Simulation summary

With HSE, we obtain for Ga on Si's site next to interstitial Co in diamond cubic Si in Fd-3m (charge 0, spin 1, about C3v symmetry, nucleus: Si with 4 Si at 2.36 to 2.39 Å and 1 Co at 2.75 Å, 2.75 Å from the atom with the most spin, mean of 3 alike) a ∫(ρ↑ − ρ↓) dV over the atom's Voronoi cell of -0.008 electrons, a site-projected net spin of s character (PAW sphere) of 0.002 electrons, an atomic p spin population ρ_p (PAW sphere) of -0.006 electrons and a N_d↑ − N_d↓ in the atom's PAW sphere of 0.002 electrons.
Calculations on a surface N atom (bonded to 3 Si; 2.0 Å below the adsorbate-free surface's top heavy atom; N-Si 1.73 to 1.78 Å; one of 2 alike) beside reacted WF6 (split into F4W (on N) and 2 × F (on Si)) on bare (10-10) face of beta-Si3N4 (adsorbate coverage of 0.76 per nm²) with PBEsol ΔSCF on r2SCAN+rVV10 geometries (remark: its lab check passed, but had no case like this; other products may be lower) yield a N 1s BE (vs. E_vac of the adsorbate-free surface, one-point calibration to experiment) of 403.61 eV and a ΔE_B(N 1s) relative to the substrate line of -0.05 eV.
Calculations on the reaction Sn(OCH3)2* + 2 F* → Sn vacancy + SnF2(OCH3)2(g) at a top Sn atom (originally bonded to 5 O and 1 F) on fluorine-terminated rutile SnO2(110) at 9.3 F nm⁻² (1.29 nm² surface cell) with RPBE//r2SCAN+rVV10 (remark: not checked against measurements; a state may be metastable; its electronic state is in doubt; sensitive to the slab's thickness) yield an etch product desorption energy of 0.58 eV.
With r²SCAN, we obtain for osmium impurity atoms dissolved in ruthenium monosilicide in Pm-3m (chemical potentials bounded by the elemental phases or spontaneous vacancy formation, competing compounds not considered) (remark: this method missed its lab check; may not be converged with the cell's size; this route is in doubt) an equilibrium activation energy for diffusion by the Si vacancy mechanism, relative to its most stable site (Ru-rich limit) of 5.68 eV and a Si-rich equilibrium activation enthalpy of diffusion via V_Si, with its most stable site as the zero of energy of 6.49 eV.
Calculations on GaN in the NaCl (B1) structure containing 8.33% lithium and 16.7% zirconium on the metal sites (unstressed, disorder represented by a single Ga36Zr8Li4N48 quasirandom cell) with GGA-PBEsol (remark: the same calculation in r2SCAN+rVV10 missed its lab check) yield a ΔE relative to wurtzite of 435.8 meV per formula unit.
With r2SCAN+rVV10 on rev-vdW-DF2 geometries, we obtain for an ordered monolayer of the thiol C6H6S (R-SH → RS* + ½ H2, R = phenyl) on bare (110)-oriented tantalum surface (remark: not checked against measurements; a small difference, which magnifies errors; at one density or more, a ring has leant over, and binds through its carbons; at one density or more, a packing with broken molecules is lower, so the layer may not last) a reaction energy per additional molecule as coverage goes from 3.72 to 4.35 nm⁻² (negative if favourable) of -0.6 eV.
Calculations on a pair made of niobium incorporated on the hafnium sublattice and fluorine incorporated on the oxygen sublattice in m-hafnium oxide (charge -1, spin 1/2, on the O site with 3 Hf at a mean 2.08 Å, about C1 symmetry, nucleus: F with 2 Hf at 2.09 to 2.22 Å and 1 Nb at 2.24 Å, part of the defect, 2.24 Å from the atom with the most spin) with HSE (remark: this charge is never the stable one; in a test radical the isotropic part was over 25% off the all-electron value) yield a ¹⁹F isotropic hfc constant of -33.5 MHz and a ¹⁹F dipolar hyperfine coupling T (A∥ = A_iso + 2T) of -10.1 MHz.
Calculations on an O atom (bonded to 1 In and 2 Zn; to 2 In and 1 Zn without the defect; 2.63 Å from the defect) at an O vacancy with one H 2.3 Å away (charge +1; as H on metal; the missing O was bonded to 1 In, 1 Ga and 1 Zn; the metals nearest to the vacant site are In at 2.1 Å, Zn at 2.4 Å, Ga at 3.3 Å, In at 3.5 Å and Zn at 3.7 Å) in amorphous InGaZnO4 of low density (5.24 g/cm³) with r²SCAN (remark: not checked against measurements; a learned potential made the glass; includes a lasting rearrangement of the glass; without the cell's charged background, about 0.2 eV higher per unit of positive charge; with the core hole its sign may differ) yield an O 1s BE shift (initial state only) vs. mean O BE of the defect-free film of -0.05 eV and an O 1s binding energy shift in the initial-state approximation, relative to the same atom without the defect of -0.33 eV.
With r2SCAN+rVV10, we obtain for wurtzite AlN with Ga on 16.7% of the cation sites and Gd on 16.7% of the cation sites (stress-free, one quasi-random Al32Ga8Gd8N48 cell, uniform polarization reversal through the layered hexagonal structure) (remark: not checked against measurements) an energy barrier for polarization reversal of 290.8 meV per formula unit and a reaction energy of polarization switching, E_final − E_initial, without dopant rearrangement of 2.4 meV per formula unit.
With spin-polarized r2SCAN+rVV10 on geometries relaxed without spin, we obtain for a shorted capacitor of polar (Pca21) Hf0.5Zr0.5O2 (001) between RuAl(110) electrodes (8 cation planes thick, ordered alloy, CsCl-type RuAl strained to fit the film, abrupt single-domain model, polarization counted from cubic fluorite, with 1/2 H added for each outermost cation at its top interface, polarized away from the top interface) (remark: not checked against measurements; includes any change in the interface's reconstruction) an interface hydrogenation energy with respect to the stoichiometric interface and H2 at 0 K, with no corrections applied of -0.66 eV per H added.
Calculations on a pair made of zinc incorporated on the aluminum sublattice and carbon incorporated on the aluminum sublattice in alpha-alumina in R-3c (charge -1, spin 1/2, about C1 symmetry, nucleus: Al with 6 O at 1.75 to 2.06 Å, 3.1 Å from the atom with the most spin) with r2SCAN on HSE06 geometries yield a ²⁷Al nuclear quadrupole coupling constant (NQCC) of -7.64 MHz and a ∫(ρ↑ − ρ↓) dV over the atom's Voronoi cell of 0.010 electrons.
With PBE0-D3(BJ) on r2SCAN+rVV10 geometries, we obtain for one He atom in glassy GeSe2 (bottleneck of one cell, d(center–nearest atom) = 2.21 Å in the unperturbed host, guest–host d_min = 2.81 Å for He···Se) (remark: not checked against measurements; a learned potential made the glass) an overall permeation barrier along the optimal minimum-energy path (MEP) through the glass, referenced to the isolated gas species of 0.28 eV and an activation energy for diffusion, from the most stable site to the top of the easiest path through the glass of 0.31 eV.
With optB88-vdW//rev-vdW-DF2, we obtain for the reaction TaH3Cp2(g) + 6 SiH2I2(g) → TaSi2(s) + cyclo[CH(SiH3)CHCHCHCH](g) + 3 SiI4(g) + 5/3 CH3CCH(g) + 31/6 H2(g) (remark: this method missed its lab check, putting depositions too far uphill) an E_elec(products) − E_elec(reactants) of 1.68 eV, a reaction free energy at 200 °C with each gas at 1 bar of -0.50 eV, a reaction free energy at 300 °C with each gas at 1 bar of -0.92 eV and a reaction free energy at 400 °C with each gas at 1 bar of -1.35 eV.
Calculations on an isolated Si adatom on V(110) with transition-state theory on r2SCAN+rVV10 with PBEsol's prefactor (remark: this method missed its lab check on barriers; the slab's magnetism may be an artefact) yield a hopping rate per path in the easiest direction at 25 °C of 3.1e+06 s⁻¹, a hopping rate per path in the easiest direction at 100 °C of 5.5e+07 s⁻¹, a hopping rate per path in the easiest direction at 250 °C of 1.5e+09 s⁻¹ and a hopping rate per path in the easiest direction at 400 °C of 9.1e+09 s⁻¹.
Calculations on the gas-phase ligand exchange SiF(CH3)3 + Al(CH3)3 → Si(CH3)4 + Al(CH3)2F with transition-state theory with Eckart tunneling on PW6B95-D3(BJ)//ωB97X-D3(BJ) (remark: not checked against measurements) yield a decadic logarithm of the reaction rate constant in cm³ per molecule per second at 100 °C in the high-pressure limit of -24.6, a decadic logarithm of the reaction rate constant in cm³ per molecule per second at 200 °C in the high-pressure limit of -22.5, a decadic logarithm of the reaction rate constant in cm³ per molecule per second at 300 °C in the high-pressure limit of -21.2 and a decadic logarithm of the reaction rate constant in cm³ per molecule per second at 400 °C in the high-pressure limit of -20.2.
With r²SCAN, we obtain for a Ga atom (bonded to 4 O; 3.97 Å from the defect) (the higher in coupling of 2 such) at an O vacancy with one H 4.2 Å away (charge -1; as H on metal; the missing O was bonded to 4 Zn; the metals nearest to the vacant site are Zn at 1.5 Å, Zn at 1.7 Å, In at 2.1 Å, Zn at 2.7 Å and Zn at 3.3 Å) in amorphous InGaZnO_x (In/Ga/Zn molar ratio 1/1/4) (remark: such values missed their lab check; a learned potential made the glass; it may ionize in a larger cell; metals trap two of the electrons, and in HSE06 such forms are almost never as stable as charge +1) a ⁷¹Ga NMR quadrupolar coupling parameter C_Q of 15.1 MHz and a quadrupolar asymmetry of 0.56.